## WCo3 (R-3m)
r2SCAN meta-GGA results
formation enthalpy: 0.09 eV atom⁻¹

## rhombohedral NiIn$_2$AlO$_6$ (R3)
r2SCAN meta-GGA results
magnetic moment per atom: 0.10 μB per atom